We ran DFT-r2SCAN on an arsenic substitutional on germanium (As_Ge) (next to 1 C) in ordered Ge2.5Si4.5C [Pmm2] (1 in every 20 substituted) and found that its substitution energy is 0.58 eV.